DFT results

Q: What does ωB97M-V/SMD//B3LYP-D4 with no outer waters give for aqueous [SnCl5(H2O)]⁻ (octahedral, singlet)?
A: The smallest Wiberg bond order among the Sn–Cl bonds is 0.62, the maximum Sn–Cl Wiberg bond index is 0.65 and the Sn–OH2 Wiberg bond index is 0.25.

Q: What does ωB97M-V/SMD//B3LYP-D4 with no outer waters give for the aqueous [SnCl4]²⁻ ion (distorted seesaw, singlet)?
A: The smallest Wiberg bond order among the Sn–Cl bonds is 0.37 and the maximum Sn–Cl Wiberg bond index is 0.62.